DFT results

PET-OMat-S (machine-learned potential) predicts that Co2PtNi3 [R-3m] has a C44 of 66.73 GPa, a Hill-averaged Poisson ratio of 0.305, a polycrystalline longitudinal elastic wave velocity vl of 5.224 km s⁻¹, a shear sound speed (polycrystalline) of 2.765 km s⁻¹ and an elastic Debye temperature θD of 405.0 K.
DFT (PBEsol) predicts that the (10-10) surface of MnHfSb2 [P-3m1] (thickness t = 3.4 Å) has a density of states N(E) averaged over approximately EF ± 0.2 eV of 0.766 states/eV per atom, a spin polarisation of the electronic states near the Fermi level of -7.71 % and a highest spin magnetic moment among all atomic sites of 3.533 μ_B.